First-principles data

Calculations on Ni3Sn4 (No. 12) with DFT-r2SCAN yield a density of states within about 0.2 eV of the Fermi level of 0.382 states/eV per atom.
With DFT-PBEsol, we obtain for YNbPd (No. 107) an elastic constant C13 of 78.63 GPa, an elastic constant C33 of 118.9 GPa, an elastic constant C44 of 49.12 GPa, a Poisson's ratio (Hill average) of 0.322, a longitudinal speed of sound in a polycrystal of 4.154 km/s and a transverse speed of sound in a polycrystal of 2.127 km/s.